Simulation summary

PBEsol+SOC gives tetragonal AsMnOSc (P4/nmm) (biaxial ε∥ = +0.5%, (001) plane) a total magnetic moment per atom of 0.4 μB per atom. rVV10 gives TiVTaS6 (P3m1) a total magnetic moment per atom of 0.1 μB per atom. r²SCAN+D3(BJ) predicts that trigonal ordered ReS₀.₇₅Se₁.₂₅ (P3m1) (with the lattice vectors of W₄S₃Se₅) has a total magnetic moment per atom of 0.3 μB per atom. GGA-PBEsol predicts that tetragonal Br₂I₄MoRb₂ (I4/mmm) has a total magnetic moment per atom of 0.2 μB per atom. PBEsol+SOC gives cubic perovskite CaFeO3 (Pm-3m) a total magnetic moment per atom of 0.7 μB per atom. DFT-LDA gives HfNb2Mn3 (P4/mmm) a total magnetic moment per atom of 0.0 μB per atom. rev-vdW-DF2+U+SOC gives ThCr2Si2-type GdIr₂Si₂ a total magnetic moment per atom of 0.0 μB per atom. HISS predicts that cubic AlIrNbTi (F4̄3m) (remark: not the ground state) has a total magnetic moment per atom of 0.8 μB per atom. LDA+SOC gives tetragonal CoNi₂Sc₃ (P4/mmm) a total magnetic moment per atom of 0.0 μB per atom. PBEsol+SOC gives orthorhombic ordered FrMnBr₀.₅Cl₂.₅ (Amm2) (ε_[100] = +2.4%, uniaxial) (remark: not the ground state) a total magnetic moment per atom of 1.0 μB per atom. GGA-PBEsol gives trigonal Mn₂O₆Zr (P3̄1m) (remark: not the ground state) a total magnetic moment per atom of 0.7 μB per atom. PBEsol+SOC predicts that orthorhombic GeMn₂PrSi (Cmcm) has a total magnetic moment per atom of 1.0 μB per atom. GGA-PBEsol gives monoclinic Co₃FePd₂ (P2/m) a total magnetic moment per atom of 1.4 μB per atom. GGA-PBEsol predicts that monoclinic IrLi₄O₄ (C2/m) (remark: not the ground state) has a total magnetic moment per atom of 0.3 μB per atom. HSE gives monoclinic O₄Rb₄Ru (C2/m) a total magnetic moment per atom of 0.2 μB per atom. SOGGA gives NbCo2 (Immm) a total magnetic moment per atom of 0.5 μB per atom.